Sr2IrGa6 (P-3m1) / r2SCAN / calculated band gap with spin-orbit coupling 0.00 eV